DFT results

* AlHMe2 adsorbed on bare CoSi2(111), ending in a Si-Co-Si trilayer, coverage 0.91 per nm², intact: r²SCAN+rVV10 (remark: at best metastable, as a reacted form is lower in r2SCAN+rVV10) closest nonbonded contact between adsorbate H and surface Si 3.27 angstrom
* a-InGaZnO (In:Ga:Zn = 2:1:1), O atom (of those within 4 Å) whose 1s level changes most at an O vacancy holding one H (charge +1): LAK ΔSCF on r²SCAN geometries (remark: not checked against measurements; a learned potential made the glass; without the cell's charged background, about 0.2 eV higher per unit of positive charge; some sites include a lasting rearrangement of the glass) ΔE$_B$(O 1s) relative to the O average in the defect-free film (mean of 20 sites) 0.30 eV, lowest O 1s core-level shift among 20 sites, relative to the mean O 1s binding energy of the defect-free film -0.51 eV, O 1s core-level binding energy shift relative to the O average in the defect-free film (maximum over 20 sites) 0.84 eV, ΔE$_B$(O 1s) relative to the O average in the defect-free film (mean of the 4 sites coordinated to 2 In, 1 Ga and 1 Zn) 0.23 eV, chemical shift of the O 1s binding energy with respect to its average in the defect-free film, averaged over the 3 O atoms bound to 2 In and 2 Zn 0.34 eV, chemical shift of the O 1s binding energy with respect to its average in the defect-free film, averaged over the 4 O atoms bound to 3 In and 1 Ga 0.52 eV